Simulation summary

According to r2SCAN, the 18 Ga atoms in amorphous oxide of In and Ga in the atomic ratio 3:1 (pristine structure from quench run 7) (remark: not checked against measurements; a learned potential made the glass) has a SD over atoms of the Ga 1s chemical shift (initial state) of 0.25 eV, a min. Ga 1s ΔE_B (initial state, vs. mean) of -0.41 eV and a max. initial-state Ga 1s BE shift (vs. the mean of these Ga atoms) of 0.46 eV.